formula; symmetry; system; functional; remark; result; observed
monoclinic GaAlO₃; -; (110) face, 8.7-Å-thick slab; PBEsol; -; "avg. NN distance rNN 1.793 Å; slab thickness between the outermost nuclei 7.988 Å; shortest nearest-neighbor distance 1.750 Å"; -
Pd₂Zn; Pnma; neutral Pd antisite on the Zn site (Pd_Zn), 24 atoms/cell; PBE; -; "average outward breathing displacement of the defect's nearest neighbours 0.040 Å; largest atomic shift in the host crystal 0.101 Å"; -
CuBiOTe; P4/nmm; (100) face, 8.0-Å-thick slab; PBE; -; electron affinity χ 3.61 eV; -
rock-salt SnTe; -; In atom occupying a Sn lattice site (In_Sn), 1 out of 16; PBEsol; doubtful; substitution energy E_sub -0.10 eV; -
Ba₂HfO₄; I4/mmm; (001) face, 20.3-Å-thick slab; PBEsol; -; electron affinity χ 0.75 eV; -
MnP-type NiSi; -; (001) face, 11.0-Å-thick slab; PBE; -; surface energy γ 1.87 J m-2; -
cinnabar CdTe; P3₁21; As atom occupying a Te lattice site (As_Te), 1 out of 12; PBE+D3(BJ); doubtful; substitution energy E_sub 1.38 eV; -
ordered Sn₀.₅Si₀.₅O₂; Pc; -; r²SCAN; doubtful; lattice parameter c 4.908 Å; -
RuNiSi₂; -; (110)-oriented film, approximately 8 Å thick; r2SCAN+rVV10; -; N(E) within ~0.2 eV of EF 0.520 states/eV per atom; -
stishovite (SiO₂); P4₂/mnm; (110) face, 14.8-Å-thick slab; r2SCAN+D4; -; ionization potential (IP) 8.26 eV; SiO2 (amorphous): ionisation energy 9.4 eV
IrAgTe4; P21/c; (010) surface, 13.2 Å film; PBEsol; -; work function φ 4.61 eV; -
Li₂VMoO₄; C2/m; (010) face, 4.1-Å-thick slab; LDA; -; net magnetic moment μ 0.05 Bohr magnetons per atom; -